compound & symmetry & functional & spin polarisation near the Fermi level [%] \\
\hline
tetragonal Ti3MnFe2 & P4/mmm, tetragonal & optB88-vdW & -22.67 \\